Formula & Case & Method & Remark & Result \\
\hline
(110) twin boundary in B20 CoSi & - & PBEsol + Landauer transport & the same calculation in r2SCAN missed its lab check on pure metals' clean boundaries; a lower structure may exist; sensitive to the cell, as the crystal has few channels; may not be converged & AR 17.6 fΩ m²; average reflection probability R 57.1 %; Landauer conductance per unit cross-sectional area 0.03241 ×10¹⁵ S/m² \\
Σ9 (111)/(-1-15)[1-10] asymmetric tilt grain boundary in rock-salt TiC & - & LAK + Landauer transport & the same calculation in r2SCAN missed its lab check on pure metals' clean boundaries & AR 18.9 fΩ m²; mean probability of electron backscattering into the (111) grain for incidence from that grain 86.5 %; mean probability of electron backscattering into the ($\bar{1}$$\bar{1}$5) grain for incidence from that grain 85.7 %; Landauer conductance per unit cross-sectional area 0.04550 ×10¹⁵ S/m² \\
the bcc Mo(110) / 28.5 O atoms per nm² / bcc Mo(110) junction & listed from the bottom up, close-packed rows parallel & LDA + Landauer transport & the same calculation in r2SCAN missed its lab check on sharp joins of pure metals; an idealized interface; its magnetic state is unsure; a lower structure may exist & AR 5.70 fΩ m²; average reflection probability R 87.3 %; Landauer conductance per unit cross-sectional area 0.1531 ×10¹⁵ S/m² \\
3.2 O atoms per nm² between two CsCl-type IrAl(110) crystals & lower layer first, close-packed rows parallel & PBEsol with spin–orbit coupling + Landauer transport & the same calculation in r2SCAN missed its lab check on sharp joins of pure metals; an idealized interface & AR 6.18 fΩ m²; average reflection probability R 65.0 %; Landauer conductance per unit cross-sectional area 0.1052 ×10¹⁵ S/m² \\
the asymmetric 41.0° grain boundary (1 -11 7)/(3 -3 1) (Σ57) in fluorite NiSi2 & - & PBEsol + Landauer transport & the same calculation in r2SCAN missed its lab check on pure metals' clean boundaries & AR 3.03 fΩ m²; mean probability of electron backscattering into the (1 $\bar{1}$1 7) grain for incidence from that grain 63.6 %; mean probability of electron backscattering into the (3 $\bar{3}$ 1) grain for incidence from that grain 64.6 %; Landauer conductance per unit cross-sectional area 0.2114 ×10¹⁵ S/m² \\
Σ33 (714)[11-2] symmetric tilt grain boundary in bcc Ta & - & PBEsol with spin–orbit coupling + Landauer transport & the same calculation in r2SCAN missed its lab check & AR 1.01 fΩ m²; average reflection probability R 64.1 %; Landauer conductance per unit cross-sectional area 0.6353 ×10¹⁵ S/m² \\
face-centred cubic Rh(111) contact with a 11-atomic-layer rocksalt-structure TiN(111) interlayer, N-terminated & bottom-to-top order, 9:7:9 commensurate interface supercell (surface cells per layer), max. strain 1.2%, layer-to-layer twist of close-packed rows 19°, then 19°, top electrode twinned with respect to the bottom one & r²SCAN + Landauer transport & this method missed its lab check on sharp joins of pure metals; an idealized interface; it has moments that may be an artifact & AR 2.34 fΩ m²; average reflection probability R 83.7 %; Landauer conductance per unit cross-sectional area 0.3577 ×10¹⁵ S/m² \\
(41$\bar{5}$1) twin GB in MoP (WC prototype) & - & r²SCAN + Landauer transport & this method missed its lab check on pure metals' clean boundaries & AR 3.60 fΩ m²; average reflection probability R 68.7 %; Landauer conductance per unit cross-sectional area 0.1907 ×10¹⁵ S/m² \\